Computed values

Calculations on ScGa2AlN4 (P2/m) with PET-OMAD-S (machine-learned potential) yield a formation enthalpy of -0.9 eV/atom.
With PET-OMAD-S (machine-learned potential), we obtain for tetragonal Y₃Rh₂In (P4/mmm) (remark: without LO-TO splitting) a top zone-centre optical mode of 187 cm-1.